When Ti2Ta4In3C3 (No. 15) is calculated with r2SCAN, the states at the Fermi level per eV per atom of its element (Ti 3d) is 0.58, the states at the Fermi level per eV per atom of its element (Ta 5d) is 0.44, the states at the Fermi level per eV per atom of its element (In 5s) is 0.007, the states at the Fermi level per eV per atom of its element (In 5p) is 0.13 and the states at the Fermi level per eV per atom of its element (C 2p) is 0.051. We ran r2SCAN on Zr4InGeC2 (No. 187) and found that its states at the Fermi level per eV per atom of its element (Zr 4d) is 0.52, its states at the Fermi level per eV per atom of its element (In 5s) is 0.025, its states at the Fermi level per eV per atom of its element (In 5p) is 0.17, its states at the Fermi level per eV per atom of its element (Ge 4s) is 0.022, its states at the Fermi level per eV per atom of its element (Ge 4p) is 0.32 and its states at the Fermi level per eV per atom of its element (C 2p) is 0.051. When La4Pd5Pt2 (No. 10) is calculated with r2SCAN, the states at the Fermi level per eV per atom of its element (La 5d) is 0.64, the states at the Fermi level per eV per atom of its element (La 4f) is 0.057, the states at the Fermi level per eV per atom of its element (Pd 4d) is 0.19 and the states at the Fermi level per eV per atom of its element (Pt 5d) is 0.18. When Ca3Ag7Al2 (No. 166) is calculated with r2SCAN, the states at the Fermi level per eV per atom of its element (Ca 3d) is 0.45, the states at the Fermi level per eV per atom of its element (Ag 4d) is 0.045 and the states at the Fermi level per eV per atom of its element (Al 3p) is 0.46. We ran r2SCAN on Sr4Ag3Zn (No. 25) and found that its states at the Fermi level per eV per atom of its element (Sr 4d) is 0.66, its states at the Fermi level per eV per atom of its element (Ag 4d) is 0.025 and its states at the Fermi level per eV per atom of its element (Zn 3d) is 0.005. We ran r2SCAN on MgCu5Al2 (No. 123) and found that its states at the Fermi level per eV per atom of its element (Cu 3d) is 0.079 and its states at the Fermi level per eV per atom of its element (Al 3p) is 0.40. When Ti4Fe3Co2 (No. 164) is calculated with r2SCAN, the states at the Fermi level per eV per atom of its element (Ti 3d) is 0.46, the states at the Fermi level per eV per atom of its element (Fe 3d) is 0.21 and the states at the Fermi level per eV per atom of its element (Co 3d) is 0.17. We ran r2SCAN+rVV10 on Y8Si3PTe4 (R-3m) and found that its states at the Fermi level per eV per atom of its element (Y 4d) is 0.28, its states at the Fermi level per eV per atom of its element (Si 3p) is 0.080, its states at the Fermi level per eV per atom of its element (P 3p) is 0.031, its states at the Fermi level per eV per atom of its element (Te 5s) is 0.001 and its states at the Fermi level per eV per atom of its element (Te 5p) is 0.045. We ran r2SCAN on ScTa2(P2O7)3 (No. 14) and found that its states at the Fermi level per eV per atom of its element (Sc 3d) is 0.013, its states at the Fermi level per eV per atom of its element (Ta 5d) is 1.43, its states at the Fermi level per eV per atom of its element (P 3p) is 0.027 and its states at the Fermi level per eV per atom of its element (O 2p) is 0.034. When La3Pd2Pt (No. 65) is calculated with r2SCAN, the states at the Fermi level per eV per atom of its element (La 5d) is 0.90, the states at the Fermi level per eV per atom of its element (La 4f) is 0.11, the states at the Fermi level per eV per atom of its element (Pd 4d) is 0.18 and the states at the Fermi level per eV per atom of its element (Pt 5d) is 0.19. When TiZnSb (No. 129) is calculated with r2SCAN, the states at the Fermi level per eV per atom of its element (Ti 3d) is 0.98, the states at the Fermi level per eV per atom of its element (Zn 3d) is 0.007, the states at the Fermi level per eV per atom of its element (Sb 5s) is 0.006 and the states at the Fermi level per eV per atom of its element (Sb 5p) is 0.086. When Sr2MgReO6 (No. 12) is calculated with r2SCAN, the states at the Fermi level per eV per atom of its element (Sr 4d) is 0.077, the states at the Fermi level per eV per atom of its element (Re 5d) is 1.92 and the states at the Fermi level per eV per atom of its element (O 2p) is 0.21. We ran r2SCAN on Y2InN (No. 194) and found that its states at the Fermi level per eV per atom of its element (Y 4d) is 0.81, its states at the Fermi level per eV per atom of its element (In 5s) is 0.038, its states at the Fermi level per eV per atom of its element (In 5p) is 0.37 and its states at the Fermi level per eV per atom of its element (N 2p) is 0.037. When Ca2CrRhO6 (P21/c) is calculated with r2SCAN+U, the states at the Fermi level per eV per atom of its element (Ca 3d) is 0.039, the states at the Fermi level per eV per atom of its element (Cr 3d) is 0.56, the states at the Fermi level per eV per atom of its element (Rh 4d) is 1.37 and the states at the Fermi level per eV per atom of its element (O 2p) is 0.28. When HfAu6In (No. 12) is calculated with r2SCAN, the states at the Fermi level per eV per atom of its element (Hf 5d) is 0.46, the states at the Fermi level per eV per atom of its element (Au 5d) is 0.046, the states at the Fermi level per eV per atom of its element (In 5s) is 0.071 and the states at the Fermi level per eV per atom of its element (In 5p) is 0.31. We ran r2SCAN on Y4CoCu3 (No. 25) and found that its states at the Fermi level per eV per atom of its element (Y 4d) is 0.87, its states at the Fermi level per eV per atom of its element (Co 3d) is 0.52 and its states at the Fermi level per eV per atom of its element (Cu 3d) is 0.067.